Os$_2$HfSi (Fm$\bar{3}$m, #225); r²SCAN; density 16.43 g/cm³; E$_{hull}$ (compound itself excluded from the hull) 161 meV per atom; atomisation energy per atom 7.34 eV atom⁻¹
PNH$_3$Cl$_3$ (P2$_1$/m, #11), nonmagnetic calculation; r2SCAN+D4; computed band-gap energy 3.6 eV
MoOsSi (Pnma), no spin; GGA-PBE; mean atomic volume 14 A^3/atom
Ba$_2$Ac$_4$CoIn$_2$ (Immm, #71); r²SCAN (remark: the magnetic order is undecided); net spin moment 0.0 μB per atom